Computed values

| crystal | space group | system | method | phonon thermal conductivity in the a direction inside one 100 nm grain [W/m-K] | single-grain lattice thermal conductivity κ_l (b axis, 100 nm grain) [W/m-K] | c-axis κ_ph within one 100 nm crystallite [W/m-K] |
|---|---|---|---|---|---|---|
| Ca2TaWO6 | R3 | at 300 K | r2SCAN+U | 2.9 | 2.9 | 2.2 |
| Eu3(BO3)2 | C2/c, no. 15 | at a temperature of 600 K | r2SCAN | 1.3 | 1.4 | 1.2 |
| Bi4VTe7 | P-3m1, no. 164 | at a temperature of 300 K | r2SCAN+rVV10 | 1.5 | 1.5 | 0.27 |
| Ca3SiO5 | P63mc | at 300 K | r2SCAN | 2.8 | 2.8 | 3.0 |
| K2PdAs2 | Cmcm, no. 63 | at a temperature of 300 K | r2SCAN+rVV10 | 0.61 | 0.56 | 0.96 |
| cristobalite-type GeO2 | P4_12_12, no. 92 | at a temperature of 300 K | r2SCAN | 4.0 | 4.0 | 6.5 |
| CrAsS3 | Pnma | at 600 K | r2SCAN+rVV10 | 0.96 | 6.2 | 0.60 |
| Sr2NH | R-3m | at 300 K | r2SCAN | 6.1 | 6.1 | 1.8 |
| ordered ZnSe0.2S0.8 | I-4m2, no. 119 | at a temperature of 600 K | r2SCAN | 4.5 | 4.5 | 2.9 |
| CaP2S6 | C2/c | at 600 K | r2SCAN | 0.56 | 0.55 | 0.98 |
| Tb2OS2 | P21/c | at 300 K | r2SCAN | 2.2 | 2.8 | 2.5 |
| Ca2HoTaO6 | P2_1/c, no. 14 | at a temperature of 300 K | r2SCAN | 2.4 | 2.3 | 2.4 |
| Ba2Fe2O5 | Imma | at 300 K | r2SCAN+U | 2.4 | 1.3 | 1.5 |
| ScIn(BO3)2 | R-3, no. 148 | at a temperature of 300 K | r2SCAN | 9.0 | 9.0 | 6.3 |
| DyBi2O4I | P4/mmm, no. 123 | at a temperature of 600 K | r2SCAN | 3.1 | 3.1 | 0.57 |
| Sr2Bi2O7 | Imma, no. 74 | at a temperature of 300 K | r2SCAN | 1.6 | 1.8 | 1.2 |
| PrSbO4 | P2_1/c, no. 14 | at a temperature of 600 K | r2SCAN | 1.3 | 1.9 | 2.2 |
| ordered BaSe0.75S0.25 | R-3m, no. 166 | at a temperature of 600 K | r2SCAN+rVV10 | 2.1 | 2.1 | 1.9 |
| Ca3Ta2O8 | I4_1/a, no. 88 | at a temperature of 300 K | r2SCAN | 1.7 | 1.7 | 1.8 |
| Na5Pr4Ge4O16F | I-4, no. 82 | at a temperature of 300 K | r2SCAN | 0.95 | 0.95 | 1.3 |
| MgB4O7 | Cmcm, no. 63 | at a temperature of 300 K | r2SCAN | 14 | 15 | 23 |
| CdZn4Te4Se | Imm2 | at 300 K | r2SCAN+rVV10 | 4.2 | 2.6 | 3.2 |
| MnAl2Se3S | P1 | at 600 K | r2SCAN | 1.9 | 2.0 | 2.4 |
| ordered Zr0.5Ti0.5S3 | Pm, no. 6 | at a temperature of 300 K | r2SCAN+rVV10 | 4.8 | 8.2 | 0.72 |
| Sr3BiP | Pnma, no. 62 | at a temperature of 300 K | r2SCAN+rVV10 | 0.67 | 0.81 | 0.61 |
| CuSeO3 | P21/c | at 300 K | r2SCAN+rVV10 | 2.9 | 3.3 | 4.6 |
| Sr2PN3 | Cmce | at 300 K | r2SCAN | 5.2 | 2.8 | 3.6 |
| CuGaI4 | I-4, no. 82 | at a temperature of 300 K | r2SCAN+rVV10 | 0.57 | 0.57 | 0.93 |
| Li2PtF6 | P4_2/mnm, no. 136 | at a temperature of 300 K | r2SCAN | 2.7 | 2.7 | 2.3 |
| NaAlP2S6 | Fdd2, no. 43 | at a temperature of 600 K | r2SCAN | 0.62 | 0.99 | 1.2 |
| CoCO3 | R-3c | at 600 K | r2SCAN+U | 4.4 | 4.4 | 4.1 |
| CsAgPSe3 | P21/c | at 300 K | r2SCAN+rVV10 | 0.47 | 0.31 | 0.35 |